Ba2ZrB4O10 [C2] / DFT-r2SCAN / density ρ: 5.23 g/cc / E_coh: 6.74 eV atom⁻¹
wurtzite CdS [P63mc] / r2SCAN+rVV10 / density ρ: 4.79 g/cc / formation energy with respect to competing phases: -395 meV/atom / E_coh: 2.99 eV atom⁻¹; vs measured: density = 4.8 g/cm³ (hexagonal), cohesive energy = 538 kJ/mol (heats of formation)
Mn5O8(OH)2 [Cm] / r2SCAN+U / density ρ: 4.79 g/cc / formation energy with respect to competing phases: 3 meV/atom
MoB2 [P63/mmc] / DFT-r2SCAN / density ρ: 7.13 g/cc / formation energy with respect to competing phases: -48 meV/atom / E_coh: 6.45 eV atom⁻¹ / density of states at the Fermi energy: 0.24 per eV per atom; vs measured: MoB2 (hexagonal, P6/mmm): density = 8 g/cm³; MoB2 (phase not stated): cohesive energy = 446.1 kcal/mol (derived from formation enthalpy at 298 K)
LaFePd4 [Cmmm] / DFT-PBE / density ρ: 9.33 g/cc / formation energy with respect to competing phases: 50 meV/atom / E_coh: 4.50 eV atom⁻¹ / density of states at the Fermi energy: 0.63 per eV per atom
FeRe2O8 [C2/m] / r2SCAN+rVV10 / density ρ: 5.65 g/cc / formation energy with respect to competing phases: 8 meV/atom / E_coh: 5.68 eV atom⁻¹ / density of states at the Fermi energy: 0.12 per eV per atom
LuB12 [Fm-3m] / DFT-PBE / density ρ: 4.89 g/cc / formation energy with respect to competing phases: -33 meV/atom / E_coh: 6.33 eV atom⁻¹ / density of states at the Fermi energy: 0.08 per eV per atom; vs measured: density = 4.866 g/cm³ (X-ray density)
V3Pt [P4/mmm], no spin / DFT-r2SCAN / density ρ: 10.55 g/cc / E_coh: 5.25 eV atom⁻¹ / density of states at the Fermi energy: 1.116 per eV per atom
VOBr2 [Ama2] / r2SCAN+U+rVV10 / density ρ: 4.41 g/cc / formation energy with respect to competing phases: -21 meV/atom
MnZrCl6 [R-3] / r2SCAN+U / density ρ: 3.00 g/cc / formation energy with respect to competing phases: 35 meV/atom
Cs2InIO6 [Fm-3m] / r2SCAN+rVV10 / density ρ: 6.85 g/cc / formation energy with respect to competing phases: 240 meV/atom / E_coh: 3.40 eV atom⁻¹ / density of states at the Fermi energy: 0.13 per eV per atom
Cs4BaBr6 [R-3c] / r2SCAN+rVV10 / density ρ: 3.96 g/cc / E_coh: 3.44 eV atom⁻¹
WOCl3 [P42/mnm] / DFT-r2SCAN / density ρ: 4.33 g/cc / formation energy with respect to competing phases: -11 meV/atom / E_coh: 4.38 eV atom⁻¹
LaEuNi2O6 [Pmc21] / DFT-PBE / density ρ: 7.40 g/cc / formation energy with respect to competing phases: -14 meV/atom / E_coh: 5.43 eV atom⁻¹ / density of states at the Fermi energy: 0.83 per eV per atom
BaSrAuBi [F-43m] / DFT-r2SCAN / density ρ: 7.68 g/cc / formation energy with respect to competing phases: 24 meV/atom / E_coh: 3.38 eV atom⁻¹
Li2PbO2 [Pmn21] / DFT-r2SCAN / density ρ: 6.08 g/cc / formation energy with respect to competing phases: 43 meV/atom / E_coh: 3.98 eV atom⁻¹
Nb2W3S2 [I4/mmm] / r2SCAN+rVV10 / density ρ: 11.50 g/cc / formation energy with respect to competing phases: 178 meV/atom / E_coh: 6.91 eV atom⁻¹ / density of states at the Fermi energy: 0.51 per eV per atom
Mg3Ru4Sb3 [I4/mmm] / DFT-r2SCAN / density ρ: 7.82 g/cc / formation energy with respect to competing phases: 28 meV/atom / E_coh: 4.10 eV atom⁻¹ / density of states at the Fermi energy: 0.47 per eV per atom
Mg2Mn4As3 [P4/nmm] / DFT-r2SCAN / density ρ: 5.37 g/cc / formation energy with respect to competing phases: 50 meV/atom / E_coh: 3.22 eV atom⁻¹ / density of states at the Fermi energy: 0.29 per eV per atom
CoTiO3 [R-3] / r2SCAN+U / density ρ: 4.97 g/cc / formation energy with respect to competing phases: -5 meV/atom; vs measured: density = 5 g/cm³
Sb2TeSe2 [R-3m] / r2SCAN+D4 / density ρ: 6.00 g/cc / formation energy with respect to competing phases: 16 meV/atom / density of states at the Fermi energy: 0.01 per eV per atom
K6Te5 [C2/m] / DFT-PBE / density ρ: 3.08 g/cc / formation energy with respect to competing phases: 38 meV/atom / E_coh: 2.43 eV atom⁻¹
Ir7Si [Fm-3m] / DFT-r2SCAN / density ρ: 20.38 g/cc / formation energy with respect to competing phases: 109 meV/atom / E_coh: 6.92 eV atom⁻¹ / density of states at the Fermi energy: 0.54 per eV per atom
AuAl [P213] / DFT-PBE / density ρ: 10.88 g/cc / formation energy with respect to competing phases: 78 meV/atom / E_coh: 3.57 eV atom⁻¹ / density of states at the Fermi energy: 0.18 per eV per atom; vs measured: AuAl (distorted MnP (B31) type, P21/m): density = 11 g/cm³ (X-ray density, Guinier X-ray diffraction)
CrI2 [P63/mcm] / r2SCAN+rVV10 / density ρ: 5.39 g/cc / formation energy with respect to competing phases: 209 meV/atom / E_coh: 2.60 eV atom⁻¹ / density of states at the Fermi energy: 0.55 per eV per atom; vs measured: CrI2 (phase not stated): density = 5.1 g/cm³ (298 K), cohesive energy = 2.65 eV per atom (heats of formation)
TiMoCl6 [C2] / r2SCAN+U+rVV10 / density ρ: 3.04 g/cc / formation energy with respect to competing phases: 5 meV/atom
K5V12O6F17 [P4/mmm] / r2SCAN+U / density ρ: 3.90 g/cc
CaBr2 [C2/c] / r2SCAN+rVV10 / density ρ: 3.32 g/cc / formation energy with respect to competing phases: 20 meV/atom / E_coh: 4.00 eV atom⁻¹; vs measured: CaBr2 (Pnnm): cohesive energy = 3.76 eV per atom (heats of formation); CaBr2 (rhombic, Pnnm): density = 3.38 g/cm³
CaPt2As [P63/mmc] / r2SCAN+rVV10 / density ρ: 11.00 g/cc / E_coh: 5.07 eV atom⁻¹ / density of states at the Fermi energy: 0.52 per eV per atom
Lu2Mn3Si5 [P4/mnc] / DFT-r2SCAN / density ρ: 7.33 g/cc / formation energy with respect to competing phases: -18 meV/atom / E_coh: 4.73 eV atom⁻¹ / density of states at the Fermi energy: 0.44 per eV per atom
EuB2O4 [Fdd2] / DFT-r2SCAN / density ρ: 4.51 g/cc / formation energy with respect to competing phases: 16 meV/atom / E_coh: 6.56 eV atom⁻¹; vs measured: EuB2O4 (Pbcn): density = 4.61 g/cm³
Mo3O8 [Cmmm] / r2SCAN+U / density ρ: 4.67 g/cc / formation energy with respect to competing phases: 45 meV/atom / density of states at the Fermi energy: 0.09 per eV per atom